Simulation summary

According to BEEF-vdW, a Mg_In center in In2SbBi [P-4m2] (sublattice concentration 1/16) has a calculated energy separation between the highest filled and lowest empty states of 0.000 eV.
At the r²SCAN+SOC level, a Ge_Al center (site 4 of 7) in Ru2Pt5AgAl7 [Cm] (sublattice concentration 1/21) (remark: doubtful: it includes the strain energy of another functional's geometry) shows a substitution energy of 0.7 eV.